Simulation summary

Q: What does r2SCAN+rVV10 give for tetragonal TlSe?
A: The longitudinal velocity of sound is 2.48 km s⁻¹, the shear wave velocity is 1.36 km s⁻¹ and the θ_Debye is 147 K.
Measurements on TlSe (I4/mcm) find a Debye temperature of 180 K (tetragonal).

Task: estimate the BEEF-vdW result for InN.
Answer: longitudinal velocity of sound 5.32 km s⁻¹, shear wave velocity 2.84 km s⁻¹ and θ_Debye 372 K
In experiments on InN (P63mc), the Debye temperature is 660 K (wurtzite, calorimetric, calorimetry).